ZnMgSSe in P3m1, no. 156, (0001) plane strained biaxially by +2%
functional: PET-OMat-S (machine-learned potential)
strain energy: 5.483 meV/atom
mean in-plane stress σ∥ (positive = tensile): 1.815 GPa

RuZrSr2O6 in I4/m, no. 87, ε = +2.4% along [001], all other strain components zero
functional: MACE-MPA-0 (machine-learned potential)
strain energy: 6.757 meV/atom
longitudinal stress in uniaxial tension (+) or compression (−): 6.476 GPa

germanium selenide, 2D slab, strained +2% along both in-plane axes
functional: PET-OMAD-S (machine-learned potential)
strain energy: 6.033 meV/atom
mean in-plane stress (σxx + σyy)/2 (negative in compression): 1.123 N/m

Hg6ZnMgSeSTe6 in R3m, no. 160, (0001) plane strained biaxially by -0.75%
functional: PET-OMat-S+D3(BJ) (machine-learned potential)
strain energy: 0.843 meV/atom
mean in-plane stress σ∥ (positive = tensile): -0.575 GPa

antimony telluride, 2D slab, strained +1.5% along both in-plane axes
functional: LDA
strain energy: 3.579 meV/atom
mean in-plane stress (σxx + σyy)/2 (negative in compression): 1.204 N/m

Fe2CoNi in P4mm, +0.75% uniaxial strain along [100]
functional: EAM (force field)
strain energy: 0.247 meV/atom
longitudinal stress in uniaxial tension (+) or compression (−): 0.933 GPa

Na2CO3 in C2/m, +1.5% biaxial strain in the (001) plane
functional: PET-OMAD-S (machine-learned potential)
strain energy: 1.785 meV/atom
mean in-plane stress σ∥ (positive = tensile): 1.635 GPa

ordered Sn0.5Si0.5O2 in Cmmm, no. 65, (001) plane strained biaxially by -1%
functional: PW91
strain energy: 2.392 meV/atom
mean in-plane stress σ∥ (positive = tensile): -4.025 GPa

ZnMnCd2Te4 in Cm, no. 8, ε = +3% along [100], all other strain components zero
functional: GGA-PBEsol
remark: doubtful
strain energy: 5.977 meV/atom

HfTi2VO8 in P-4m2, +3.6% biaxial strain in the (001) plane
functional: GGA-PBEsol
remark: doubtful
strain energy: 27.48 meV/atom

VNbTa2O10 in Pm, no. 6, (100) plane strained biaxially by -1%
functional: r²SCAN
strain energy: 3.895 meV/atom
mean in-plane stress σ∥ (positive = tensile): -4.407 GPa

silica in I-4, no. 82, (110) plane strained biaxially by +1.5%
functional: Tersoff (force field)
strain energy: 2.109 meV/atom
mean in-plane stress σ∥ (positive = tensile): 1.372 GPa

Y3BePS4 in P-43m, no. 215, (001) plane strained biaxially by -4.5%
functional: PET-MAD-S 1.6 (machine-learned potential)
strain energy: 26.47 meV/atom
mean in-plane stress σ∥ (positive = tensile): -4.257 GPa

InGaN2 in P-4m2, +1% biaxial strain in the (001) plane
functional: GFN1-xTB (tight binding)
strain energy: 1.053 meV/atom
mean in-plane stress σ∥ (positive = tensile): 1.116 GPa

MoWGeSi3 in P4mm, no. 99, (001) plane strained biaxially by +1.2%
functional: PET-MAD-S 1.6 (machine-learned potential)
strain energy: 5.267 meV/atom
mean in-plane stress σ∥ (positive = tensile): 5.055 GPa

ordered Ge2.5Si0.5N4 in Pm, no. 6, ε = +2.25% along [010], all other strain components zero
functional: PET-OMAD-S (machine-learned potential)
strain energy: 7.556 meV/atom
longitudinal stress in uniaxial tension (+) or compression (−): 8.793 GPa

Ni3Pt2Co3 in P-4m2, no. 115, (001) plane strained biaxially by +0.8%
functional: SevenNet-l3i5 (machine-learned potential)
strain energy: 1.372 meV/atom
mean in-plane stress σ∥ (positive = tensile): 2.209 GPa

TiScN2 in Pmmn, no. 59, uniaxial strain ε = -1% along [010]
functional: PET-MAD-S 1.6 (machine-learned potential)
strain energy: 1.691 meV/atom
longitudinal stress in uniaxial tension (+) or compression (−): -5.102 GPa

ordered ZnS0.5Se0.5 in P3m1, no. 156, ε = +1.5% along [11-20], all other strain components zero
functional: PET-OMat-S (machine-learned potential)
strain energy: 1.592 meV/atom
longitudinal stress in uniaxial tension (+) or compression (−): 1.520 GPa

Ba2Ag2PBi in P-6m2, no. 187, (11-20) plane strained biaxially by +1.5%
functional: PET-MAD-S 1.6 (machine-learned potential)
strain energy: 2.615 meV/atom
mean in-plane stress σ∥ (positive = tensile): 0.940 GPa

Pb3S2Se in Immm, no. 71, ε = +1.5% along [100], all other strain components zero
functional: optB88-vdW
strain energy: 1.707 meV/atom
longitudinal stress in uniaxial tension (+) or compression (−): 1.252 GPa

In2CS in P3m1, no. 156, (0001) plane strained biaxially by +2%
functional: GGA-PBEsol
strain energy: 8.537 meV/atom
mean in-plane stress σ∥ (positive = tensile): 3.297 GPa

Ni7Co2Fe3 in Amm2, no. 38, uniaxial strain ε = -1% along [001]
functional: MEAM (force field)
strain energy: 0.893 meV/atom
longitudinal stress in uniaxial tension (+) or compression (−): -2.577 GPa

In3AsSb2 in Imm2, +2.25% biaxial strain in the (001) plane
functional: PET-OMAD-S (machine-learned potential)
strain energy: 5.554 meV/atom
mean in-plane stress σ∥ (positive = tensile): 1.163 GPa